DFT results

RuSi (Pm-3m) (in tension along [100], other stresses relaxed) was studied in RPBE (remark: the same calculation in r2SCAN missed its lab check; in r2SCAN an instability sets in before the peak), where its theoretical tensile strength, taken at the first true-stress peak equals 25.4 GPa. C solute occupying an interstice in the Σ9 (114)/[1-10] symmetric tilt GB of bcc W (boundary decorated with one C atom per 0.21 nm², elongated along its normal at 0 K with the cross-section held fixed, bicrystal cell of 34 sites, smallest width 4.5 Å, interboundary distance 13 Å) was studied in r²SCAN (remark: not checked against measurements; usually a few % past an instability), where its theoretical strength σ<sub>th</sub> (maximum normal stress in tension) equals 42.9 GPa.